DFT results

formula & space group & case & theory & E$_{form}$ [eV] \\
\hline
Ca2AgGa3Al4 & P-4m2 & neutral Al interstitial, 30-atom cell, from the pure elements & SevenNet-0 (machine-learned potential) & 1.25 \\